{"compound": "amorphous Ga-Zn-O with Ga:Zn = 5:1", "system": "11 O atoms (those within 4 Å of the defect) at an O vacancy (charge 0; the missing O was bonded to 3 Ga; nearest metals Ga at 1.4 Å, Ga at 1.6 Å, Ga at 2.0 Å, Ga at 2.8 Å and Zn at 3.1 Å)", "method": "r2SCAN", "remark": "not checked against measurements; a learned potential made the glass", "mean initial-state O 1s binding-energy shift (relative to the same atoms without the defect) [eV]": 0.04}